Computed values

Q: What does HSE06+D3 give for a sheet of YHBrI [P-3m1] (2 layers)?
A: The vertical height h between the lowest and highest atoms is 11.75 Å and the average interlayer distance d is 7.867 Å.